Ni(Me-amd) adsorbed on Si-terminated NiSi2(111) precovered with 5.2 CH3 per nm², 1.15 nm² cell, Me-amd: N,N'-dimethylacetamidinate / rev-vdW-DF2 / minimum adsorbate–surface Ni–Si distance 2.23 Å / nearest-neighbor distance from adsorbate Ni to surface Ni 2.59 Å / minimum adsorbate–surface N–Si distance 1.85 Å / length of the longest C-N bond within the adsorbed species 1.46 Å / internal C-C bond length of the adsorbate 1.51 Å / d(Ni–N) in the adsorbate 1.92 Å